Compound	Symmetry	Method	Density [g cm⁻³]	Decomposition energy (negative if stable) [meV/atom]	Cohesive energy (E_coh) [eV/atom]	Density of states at the Fermi energy [per eV per atom]	expt.
Ba3PdCd3	C2/m	r²SCAN	5.86	17	2.34	0.67	-
FeNi2	Immm	r²SCAN	8.78	37	4.73	0.63	FeNi2 (awaruite, Pm-3m): density = 8.1 g/cm³ (natural mineral, specific gravity, minor Co, S and SiO2)